r2SCAN meta-GGA predicts that Pd3AuCu4 (space group Pmm2) (remark: doubtful: it includes the strain energy of another functional's geometry) has a formation energy per atom of -0.10 eV/atom. DFT-LDA predicts that PbSnP2 (space group R3m) (+3% biaxial strain in the (0001) plane) has a strain energy of 14.21 meV/atom and an average of the two in-plane principal stresses (tension taken as positive) of 2.410 GPa.